We ran PBE0-D3(BJ)/SMD//B3LYP-D4 on the aqueous cleavage of the Si-H bond of SiH2(GeH3)-H (a cluster model of SiGe) by OH⁻ (3 further explicit waters, etchant at 1 mol/L, associative path) (remark: this method missed its lab check; the change with temperature is unreliable) and found that its log₁₀(k_TST/s⁻¹) per bond (80 °C, [etchant] = 1 M) is 1.6.

We ran PBE0-D3(BJ)/SMD//B3LYP-D4 on the aqueous cleavage of the Si-O bond of Si(C3H7)(OH)2-OSiH3 (a cluster model of a low-k film or a silane's monolayer) by OH⁻ (3 added explicit waters, c(etchant) = 1 mol/L, along the associative path) (remark: this method missed its lab check; the change with temperature is unreliable) and found that its log₁₀(k_TST/s⁻¹) per bond (80 °C, [etchant] = 1 M) is 2.7.

We ran LC-ωPBE-D3(BJ)/SMD//B3LYP-D4 on water-induced Si–F bond scission in the Si(SiH3)3–F cluster model of post-halogen-etch Si in aqueous media (associative pathway in pure water, 3 extra explicit H2O) (remark: this method missed its lab check; the change with temperature is unreliable) and found that its log10 of the per-bond transition state theory rate in s⁻¹ at 80 °C in pure H2O is 0.2 and its log10 of the per-bond transition state theory rate in s⁻¹ at 160 °C in pure H2O is 0.9.

We ran ωB97M-V/C-PCM//B3LYP-D4 on the cleavage of the Si–O bond by H2SO4 in water for the Si(OSiH3)3-OH cluster model of SiO2 (reactants plus 3 explicit H2O, preformed etchant complex conc. 1 M, associative mechanism) (remark: this method missed its lab check; the change with temperature is unreliable) and found that its log₁₀(k_TST/s⁻¹) per bond (80 °C, [preassociated etchant] = 1 M) is 1.4 and its log₁₀(k_TST/s⁻¹) per bond (160 °C, [preassociated etchant] = 1 M) is 1.5.